rev-vdW-DF2 run on Mn₂AsP₂ [No. 194], +2.25% biaxial strain in the (11-20) plane, other dimensions held finished: average DOS within approximately ±0.2 eV of the Fermi level = 0.756 states/eV per atom, strain-induced change in total energy = 11.52 meV per atom, average in-plane normal stress (+ tensile, − compressive) = 6.037 GPa